Simulation summary

GGA-PBEsol gives Rb$_2$TlI$_3$ in Immm a largest normal-mode wavenumber at the simulation cell's Brillouin-zone center of 89.44 cm⁻¹.
r²SCAN gives ZnGePSb in Cm a largest normal-mode wavenumber at the simulation cell's Brillouin-zone center of 367.0 cm⁻¹.